First-principles data

Crystal; Symmetry; Method; Remark; Energy of formation [eV per atom]; experimental value
HfCuGa; P-6m2; LDA; -; -0.45; -
ZrZn2; P-62m; r2SCAN; -; -0.32; ZrZn2 (Fd-3m): formation enthalpy -148 kJ/mol (298 K)
WMoRhPt; Pmmm; LDA; -; -0.27; -
Na2HgSnS4; I-4; PBEsol; -; -0.68; -
CsRbBr2; P4/mmm; LDA; -; -2.18; -
Ba2CuAuO4; P4/mmm; optB86b-vdW; doubtful: it includes the strain energy of another functional's geometry; -1.79; -
CaMgGe3; Pmn2_1; r2SCAN; -; -0.24; -
Ag4Cd2InGa; Cmmm; r2SCAN; -; 0.00; -